crystal	space group	system	theory	outward displacement of the outermost Sn atoms relative to the slab centre [angstrom]	outward displacement of the outermost Ge atoms relative to the slab centre [angstrom]
ordered Sn<sub>0.2</sub>Ge<sub>0.8</sub>Te(010)	Immm	SnGe<sub>4</sub>Te<sub>5</sub>-terminated, with SnGe<sub>4</sub>Te<sub>5</sub> beneath	r2SCAN+rVV10	-0.06	-0.26